First-principles data

Calculations on a neutral vacancy on the chromium sublattice in Ba3CrO5 (space group I4/mcm) (36 atoms/cell) with EV93 yield a M_tot per cell of 2 μ_B and a largest on-site spin moment of 0.888 μ_B.
With HSE06 hybrid DFT, we obtain for neutral antisite selenium on the lead sublattice (next to 6 Se) in ordered PbS0.5Se0.5 (space group Pmmm) (24 atoms/cell) (remark: doubtful) a M_tot per cell of 0.500 μ_B and a largest on-site spin moment of 0.185 μ_B.